Calculated properties

Formula & Symmetry & Theory & HSE06 ionisation potential (IP) for the lowest-energy facet [eV] & EA (HSE06) [eV] & expt. \\
\hline
wurtzite zinc sulfide(10-10) & P6_3mc & HSE06, as a correction to r2SCAN+rVV10 & 6.79 & 3.30 & ZnS (phase not stated): ionisation energy 7.5 eV (photothreshold), electron affinity 3.8 eV \\